Calculated properties

compound, symmetry, case, functional, remark, result
"Y2O3(111) (bixbyite, fluorinated, F coverage 9.3 nm⁻²)", -, surface F atom (bonded to 4 Y; 1.6 Å below the surface's top heavy atom), r2SCAN ΔSCF on r2SCAN+rVV10 geometries, "its lab check passed, but had no case like this; one of several forms of this termination", "F 1s core ionization energy (vacuum-level reference, calibrated using one measured peak) 690.15 eV"
gaseous Ti(OMe)4(CO), -, -, PBE0-D3(BJ), -, molecular dipole moment 0.77 D; HOMO eigenvalue -7.60 eV; computed HOMO-LUMO energy gap 6.94 eV; zero-point correction 451.7 kJ/mol; absolute entropy at 298 K (standard state) 618 J/(mol K); harmonic ν̃ of the most intense IR band 1191 1/cm
short-circuited Rh(111)/wurtzite Al0.67Sc0.33N(0001)/Rh(111) capacitor, -, "8 cation planes thick, ordered alloy with zigzag chains of the rarer cation, fcc Rh strained to fit the film, abrupt single-domain model", PBEsol with a finer k-mesh on r2SCAN+rVV10 geometries, the same calculation in HSE06 missed its lab check, Schottky barrier for electrons Φ_Bn (P away from the contact) 1.45 eV; electron Schottky barrier height with polarization pointing toward the interface 1.53 eV; hole Schottky barrier height with polarization pointing away from the interface 1.36 eV; hole barrier height for polarization directed toward the interface 1.28 eV
CoCl2(s), R-3m, "etch reaction CoCl2(s) + 2 H(Me2amd)(g) → Co(Me2amd)2(g) + 2 HCl(g) (Me2amd = N,N'-dimethylacetamidinate)", rev-vdW-DF2//r2SCAN+rVV10, only r2SCAN+rVV10 has a lab check's verdict; another spin state is close in energy, energy of the overall reaction per atom removed 1.96 eV
freestanding (100)-oriented nonpolar Pbcn HfO2 thin film with a thickness of 6 cation layers, -, "indexed on a 4.9 × 5.7 × 5.2 Å cell, with 1 HF taken up on each face per 30 Å² cell", r2SCAN+rVV10, not checked against measurements, "surface energy per unit area (mean of both faces, relative to the crystal and free HF at 0 K) 0.8 J/m²; total energy referenced to the bulk monoclinic (P21/c) crystal and isolated HF molecules at T = 0 K 380.2 meV per cation; energy of the parent bulk crystal relative to the bulk monoclinic (P21/c) phase 120.4 meV per cation; adsorption energy per HF relative to the bare film (negative if favorable) -2.793 eV"
gas-phase dissociative electron attachment e⁻ + SnCl2(OMe) → SnCl(OMe)⁻ + Cl, -, -, CCSD(T)//ωB97X-D3(BJ), not checked against measurements, 0 K thermochemical limit for the reaction 0.64 eV
gaseous TaS2, -, name: tantalum disulfide, ωB97M-V without VV10//ωB97X-D3(BJ), not checked against measurements, average static electronic dipole polarizability 15.1 Å^3
the gas-phase ion-pair formation e⁻ + SnCl3(NMe2) → SnCl3⁻ + NMe2⁺ + e⁻, -, -, r2SCAN-D4//ωB97X-D3(BJ), "not checked against measurements; a ground state's spin is unsure; the ion is taken intact, though it has a lower isomer", 0 K thermochemical limit for the reaction 6.81 eV